Calculated properties

## amorphous Hf2Si2O5N2, reaction Si-O + NH3 → Si-NH2 + H-O of one molecule with one Si-O bond, at one 1.65 Å bond picked as typical, with the attacked Si bonded to 2 O and 2 N, and the leaving O to 1 Si and 2 Hf at angles of 85° and 133° to the bond
r²SCAN+rVV10 results
remark: barely checked against measurements; a learned potential made the glass; other bonds change too; probably about 0.2 eV too low, to judge by coupled cluster on molecules; the search is unsure in glasses with a metal; the highest of 2 saddles; includes the molecule's move from another atom, where it may react more easily; a higher saddle may lie on the way
barrier height from the molecule's lowest-energy configuration adjacent to the bond: 2.04 eV

## Si0.5Ge0.5(100)-(2×1):Cl (one Cl per dimer atom), etch step (*Ge)2GeCl2 → the surface without it + GeCl2(g) (GeCl2 leaving; once the site has reacted with 1 HCl), at the Ge that starts bonded to Cl at 2.17, Cl at 2.18, Ge at 2.45 and Ge at 2.46 Å, whose 2.45 Å bond breaks, whose 2.46 Å bond breaks, 1.22 nm² cell
r²SCAN+rVV10 results
remark: this method missed its lab check on barriers; includes the strain of a crowded layer; one random arrangement of the alloy
activation barrier: 1.54 eV
reverse activation barrier measured from an intermediate state: 0.68 eV
overall energy barrier (largest increase from any state to a subsequent one, including desorption): 1.83 eV

## Ge(100)-(2×1) surface with one OH and one H per dimer (all OH on the same side of the dimer row), etch step (*Ge)2(*GeH)Ge(OH) + H2O(g) → (*Ge)(*GeH)Ge(OH)2 + *GeH (H2O breaking the Ge-Ge back bond), reacting Ge with initial Ge–O 1.80 Å and Ge–Ge 2.44, 2.45, 2.52 Å, 2.45 Å bond cleaved, 1.28 nm² supercell
HSE06-D3(BJ)//r²SCAN+rVV10 with a ωB97M-V cluster correction results
remark: r2SCAN+rVV10 missed its lab check on barriers
activation energy Ea with respect to the adsorbed reactant state: 1.83 eV
barrier height relative to the separated reactants: 1.19 eV
back-reaction barrier: 0.91 eV

## organosilicate glass (SiCOH) with CH3/Si = 1 (Si22C22O33H66 model), reaction Si-CH3 + H2S → Si-SH + CH4 of one molecule with one Si-CH3 bond, bond with the minimum transition-state energy among those sampled
rev-vdW-DF2 on r²SCAN+rVV10 geometries results
remark: barely checked against measurements; the glass is a bond-switching model; probably about 0.2 eV too low, to judge by coupled cluster on molecules
barrier height from the molecule's lowest-energy configuration adjacent to the bond: 2.12 eV

## β-Si3N4(0001) (NH2: 6.0 nm⁻², NH: 6.0 nm⁻²), etch step (*N)2(*NH)Si(OCH3) + HF(g) → (*N)2SiF(OCH3)···*NH2 (HF adding across the Si-N back bond (to *NH)), supercell cross-section 1.50 nm²
rev-vdW-DF2//r²SCAN+rVV10 results
remark: r2SCAN+rVV10 missed its lab check on barriers
activation energy Ea with respect to the adsorbed reactant state: 1.42 eV

## amorphous SrTiO3, reaction Ti-O + H2 → Ti-H + H-O of one molecule with one Ti-O bond, at one 1.79 Å bond picked for a low transition state, with the attacked Ti bonded to 5 O, and the leaving O to 1 Ti and 3 Sr at angles of 108°, 119° and 131° to the bond
r²SCAN+rVV10 results
remark: barely checked against measurements; a learned potential made the glass; other bonds change too; probably about 0.2 eV too low, to judge by coupled cluster on molecules; the search is unsure in glasses with a metal; reducing the cations instead may be far more favourable; includes the molecule's move from another atom, where it may react more easily; the attacked bond doesn't fully break
barrier height from the molecule's lowest-energy configuration adjacent to the bond: 0.42 eV

## clean GaP(110) surface, reaction Be (adatom) + Ga (top layer) → Be (top layer) + Ga (adatom) (an adatom's exchange into the top layer), periodic surface cell, 1.25 nm²
rev-vdW-DF2//r²SCAN+rVV10 results
remark: not checked against measurements
reaction barrier: 0.36 eV
reverse barrier height Eb,rev: 1.72 eV

## diamond(100)-(2×1), with one H on each dimer atom, etch step (*C)2(*CH)CH + NF2(g) → (*C)2(*CH)C• + NHF2(g) (NF2• taking H), 1.01 nm² cell
r²SCAN+rVV10 results
remark: this method missed its lab check on barriers; semilocal DFT tends to lower or remove radicals' barriers
activation energy Ea with respect to the adsorbed reactant state: 0.96 eV
barrier height relative to the separated reactants: 0.82 eV
overall energy barrier (largest increase from any state to a subsequent one, including desorption): 1.46 eV

## hydroxylated α-cristobalite SiO2(101) (single silanols, 4.9 OH/nm²), reaction O-SnCl3* + H2O → O-SnCl2(OH)* + HCl (co-reactant's ligand exchange; following O-H* + SnCl4 → O-SnCl3* + HCl; the grafted Sn is bonded to one O of the surface), slab area 1.63 nm² per cell
HSE06-D3(BJ)//r²SCAN+rVV10 with a CCSD(T) cluster correction results
remark: r2SCAN+rVV10 missed its lab check on barriers
reaction barrier with respect to the adsorbed initial state: 1.05 eV
ETS relative to the separated reactants: 0.05 eV
E(TS) − E(adsorbed products): 0.15 eV
overall energy barrier including desorption (largest rise from any state to a subsequent one): 1.31 eV

## vitreous MgAl2O4, reaction Mg-O + HF → Mg-F + H-O of one molecule with one Mg-O bond, one reaction site selected for a low transition state, bond length 2.01 Å, 5 O on the attacked Mg, 2 Al and 1 Mg on the leaving O, angles to that bond at O of 98° and 151°
r²SCAN+rVV10 results
remark: barely checked against measurements; a learned potential made the glass; other bonds change too; probably about 0.2 eV too low, to judge by coupled cluster on molecules; the search is unsure in glasses with a metal; includes the molecule's move from another atom, where it may react more easily; the attacked bond doesn't fully break
barrier height from the molecule's lowest-energy configuration adjacent to the bond: 0.12 eV

## otherwise clean InP(111)A-2×2, reaction H2(g) + CH3* → H* + CH4(g) (exchange with a surface group; the molecule's H atom bonds to the surface group's C atom, and the rest of the molecule stays on the surface) at a surface In atom, P-H at a neighbouring site, 1.80 nm² periodic surface cell
ωB97M-V//r²SCAN+rVV10 results
remark: not checked against measurements
energy barrier measured from the adsorbed state: 1.53 eV
transition state energy with respect to the isolated reactants: 1.44 eV
reverse activation barrier measured from the adsorbed final state: 2.08 eV
overall energy barrier including desorption (largest rise from any state to a later one): 1.53 eV

## Cl-terminated (-111) surface of monoclinic HfO2 with 9.2 Cl atoms per nm², ligand transfer Cl* + HI → I* + HCl, which hands I to a top Hf atom (originally bonded to 4 O and 3 Cl), 1.31 nm^2 surface supercell
rev-vdW-DF2//r²SCAN+rVV10 results
remark: r2SCAN+rVV10 missed its lab check on barriers; a lower path may exist; includes the strain of a crowded layer; the saddle may be that of another motion
energy barrier from the adsorbed state: 1.48 eV
TS energy relative to separated reactants: 1.24 eV

## otherwise clean GaSb(110), reaction PH3(g) + Cl* → PH2* + HCl(g) (exchange with a surface group; the molecule's H atom bonds to the surface group's Cl atom, and the rest of the molecule stays on the surface) at a surface Ga atom, a neighbouring Sb bears H, 1.58 nm² cell
ωB97M-V//r²SCAN+rVV10 results
remark: not checked against measurements; the saddle may be that of another motion
energy barrier measured from the adsorbed state: 1.18 eV
transition state energy with respect to the isolated reactants: 0.20 eV
reverse activation barrier measured from the adsorbed final state: -0.06 eV
overall energy barrier including desorption (largest rise from any state to a later one): 1.73 eV

## vitreous CaMgSi2O6, reaction Si-O + HF → Si-F + H-O of one molecule with one Si-O bond, one site chosen for a low-lying TS, bond length 1.62 Å, attacked Si neighbors: 4 O, leaving O neighbors: 1 Si + 2 Mg, angles to the bond: 110°, 120°
r²SCAN+rVV10 results
remark: barely checked against measurements; a learned potential made the glass; other bonds change too; probably about 0.2 eV too low, to judge by coupled cluster on molecules; the search is unsure in glasses with a metal; the highest of 2 saddles; includes the molecule's move from another atom, where it may react more easily; the attacked bond doesn't fully break
barrier height from the molecule's lowest-energy configuration adjacent to the bond: 0.10 eV

## AlN(10-10) with each surface Al terminated by one F and each surface N by one H, etch step *Al + *NH2 + HCl(g) → *Al-Cl + NH3(g) (HCl turning NH2 into NH3; once the site has reacted with 1 HCl), supercell cross-section 0.93 nm²
HSE06-D3(BJ)//r²SCAN+rVV10 results
remark: not checked against measurements; a higher saddle may lie on the way; includes the relief of any strain from the step before; the saddle covers only a later part of the step
activation energy Ea with respect to the adsorbed reactant state: 2.54 eV
barrier height relative to the separated reactants: 2.15 eV

## otherwise clean InN(10-10) surface, reaction Cl* + H* → HCl(g) (recombinative desorption) at two bonded surface atoms (In-Cl and N-H), periodic surface cell, 1.61 nm²
RPBE//r²SCAN+rVV10 results
remark: r2SCAN+rVV10 missed its lab check on barriers; no saddle was found
reaction barrier: 2.67 eV